First-principles data

| compound | space group | theory | formation energy [eV/atom] |
|---|---|---|---|
| GaIrTi₆ | Pm-3 | r²SCAN | -0.5 |